{"compound": "gas-phase ligand-exchange reaction RhCl(CO)2 + Si2H6 → RhH(CO)2 + SiH3SiH2Cl", "method": "r²SCAN-D4//ωB97X-D3(BJ)", "remark": "not checked against measurements", "reaction enthalpy ΔHr (298 K) [kJ mol⁻¹]": 10.4}
{"compound": "a-Al2O3 with OH coverage of 7.2 nm⁻²", "system": "intact adsorbed PH3, coverage 0.90 per nm²", "method": "r²SCAN on r²SCAN+rVV10 geometries", "remark": "one small patch, and a learned potential made the glass; the surface is metastable, as it has a lower form", "vacuum level (VL) shift due to the adsorbate, referenced to the adsorbate-free surface [eV]": -0.49}
{"compound": "an isolated pair of neutral Ti and Kr atoms", "system": "lowest electronic state found, relative to the separate atoms", "method": "scalar-relativistic LDA", "remark": "not checked against measurements", "interatomic potential at 2 Å [eV]": 1.964, "interatomic potential at 2.2 Å [eV]": 0.654, "interatomic potential at 2.4 Å [eV]": 0.081, "interatomic potential at 2.6 Å [eV]": -0.122, "interatomic potential at 2.8 Å [eV]": -0.174, "interatomic potential at 3 Å [eV]": -0.170}
{"compound": "the gas-phase dissociative ionization e⁻ + MoCpH(CO) → MoCpH⁺ + CO + 2 e⁻", "method": "r²SCAN-D4//ωB97X-D3(BJ)", "remark": "not checked against measurements", "reaction threshold energy from thermochemistry at 0 K [eV]": 8.34}
{"compound": "gas-phase dissociative ionization e⁻ + GaMe(O2CH) → Ga(O2CH) + CH3⁺ + 2 e⁻", "method": "CCSD(T)//ωB97X-D3(BJ)", "remark": "not checked against measurements", "reaction threshold energy from thermochemistry at 0 K [eV]": 10.84}
{"compound": "IrH(PF3)4(g) + 1/3 Si3H8(g) → IrSi(s) + 4 PF3(g) + 11/6 H2(g)", "method": "optB88-vdW//rev-vdW-DF2", "remark": "this method missed its lab check, putting depositions too far uphill", "electronic energy change of the reaction, ΔE [eV]": 0.52, "free energy of reaction, ΔGr, at 200 °C and a partial pressure of 1 bar for each gas [eV]": -2.87, "free energy of reaction, ΔGr, at 300 °C and a partial pressure of 1 bar for each gas [eV]": -3.50, "free energy of reaction, ΔGr, at 400 °C and a partial pressure of 1 bar for each gas [eV]": -4.12}
{"compound": "reaction MoO2Cl2* + SiI3* → MoO2Cl* + SiClI3* on the Si-terminated Mo3Si(110) surface", "method": "harmonic transition-state theory on rev-vdW-DF2", "remark": "this method missed its lab check on barriers; close to its periodic image, so may depend on the cell's size; further bonds break past the saddle", "200 °C forward rate constant per site at unit coverages, log10(k/s⁻¹)": 4.3, "300 °C forward rate constant per site at unit coverages, log10(k/s⁻¹)": 5.8, "400 °C forward rate constant per site at unit coverages, log10(k/s⁻¹)": 6.9, "log10 of the reverse rate constant in s⁻¹ at 300 °C, per site at unit coverages": 6.2}
{"compound": "vacancy-compensated P42/nmc HfO2 with 6.25 cation% Al and 1.56% of the O sites empty (dopants filling adjacent cation layers in sequence, layer normal along c of the polar phase)", "system": "stress-free, Hf30Al2O63 cell", "method": "r²SCAN+rVV10", "remark": "the tetragonal cell is distorted, and is tetragonal only on average", "average effective coordination number of Al": 4.4, "average bond length of Al [angstrom]": 1.816, "average effective coordination number of Hf": 6.6, "average bond length of Hf [angstrom]": 2.130, "average effective coordination number of O": 3.2, "average bond length of O [angstrom]": 2.105}
{"compound": "bare RuAl(110) surface", "system": "I atom (bonded to Ti, and to Ru of the surface) of intact adsorbed TiI4, coverage 1.00 per nm²", "method": "r²SCAN on r²SCAN+rVV10 geometries", "remark": "partly dissociated, with a bond stretched by over 18%; at best metastable, as a reacted form is lower", "ground-state partial charge on I from Bader analysis [e]": -0.44, "I Bader charge (core-hole state, incl. hole charge) [e]": -0.02, "Bader electron gain ΔN of the adsorbate in response to core ionization (overestimates the transferred charge)": 0.76}
{"compound": "reaction 5/2 [Al(N(CH3)2)3]2(g) + [NiCl2]2(g) → Ni2Al3(s) + 2 Al(N(CH3)2)Cl2(g) + 13/2 HN(CH3)2(g) + 13/2 CH3NCH2(g)", "method": "rev-vdW-DF2", "remark": "this method missed its lab check, putting depositions too far uphill", "electronic energy change of the reaction, ΔE [eV]": 6.38, "free energy of reaction, ΔGr, at 200 °C and a partial pressure of 1 bar for each gas [eV]": -3.52, "free energy of reaction, ΔGr, at 300 °C and a partial pressure of 1 bar for each gas [eV]": -5.42, "free energy of reaction, ΔGr, at 400 °C and a partial pressure of 1 bar for each gas [eV]": -7.30}
{"compound": "alpha-quartz SiO2", "space_group": "P3221", "system": "interstitial Cr, with the pure elements as reservoirs", "method": "r²SCAN with HSE06 band edges", "remark": "a lower state may be missing; not checked against measurements", "defect formation energy at mid-gap [eV]": 2.42, "equilibrium charge state for a mid-gap Fermi level [e]": 1}
{"compound": "bare NiAl(110) surface", "system": "surface Ni atom (bonded to 6 Al and 4 Ni, and to Cl of the adsorbate; 0.1 Å below the adsorbate-free surface's top heavy atom) beside reacted SiH3Cl (split into SiH3 (on Ni) and Cl (on Al and Ni)), coverage 1.08 per nm²", "method": "r²SCAN ΔSCF on r²SCAN+rVV10 geometries", "remark": "its lab check passed, but had no case like this; other products may be lower", "Ni 2p3/2 binding energy (referenced to the Fermi level, calibrated to one measured line) [eV]": 852.41, "Ni 2p3/2 core-level shift with respect to the substrate line [eV]": -0.46, "initial-state part of BE(Ni 2p3/2) − BE(substrate Ni 2p3/2) [eV]": -0.32, "final-state (screening) contribution to the Ni 2p3/2 binding energy shift from the substrate line [eV]": -0.14}
{"compound": "gaseous Ru(NH2)2", "system": "name: diamidoruthenium", "method": "PBE0-D3(BJ)//ωB97X-D3(BJ)", "remark": "not checked against measurements; a structure keeps a stray imaginary mode", "vertical detachment energy of the anion [eV]": 1.00}
{"compound": "W-doped In2O3 (Ia-3, 9.5×10²⁰ cm⁻³, 3.12% of In sites substituted)", "system": "periodic array of neutral dopants, site beside 6 O, at the undoped r2SCAN lattice, site symmetry 2, no spin-orbit coupling", "method": "HSE06 on r²SCAN geometries", "remark": "not checked against measurements; another form is close in energy, and other methods may prefer it", "penetration of the Fermi level into the rigid conduction band of the undoped host filled with as many electrons [eV]": 1.201, "N(EF) of the undoped host with rigid bands filled to the same electron concentration [per eV per cm³]": 1.5e+21}
{"compound": "β-Si3N4", "space_group": "No. 176", "system": "C–Mg defect pair (C_{N}–Mg_{Si}), charge -1, on the N site with 3 Si at 1.73 Å, atom: Mg with 3 N at 1.93 to 1.94 Å and 1 C at 2.10 Å, part of the defect", "method": "r2SCAN meta-GGA", "ground-state q_Bader(Mg) [e]": 1.60}
{"compound": "180° wall between polar domains on the (31-40) plane of wurtzite ZnSe", "system": "an IDB* with a kink every 3½ cells, whose step moves those kinks, at +3% biaxial strain across the polar axis", "method": "LDA on r²SCAN+rVV10 geometries", "remark": "not checked against measurements", "domain-wall energy [mJ/m²]": 131.7, "domain-wall migration barrier per unit area [mJ/m²]": 56.1}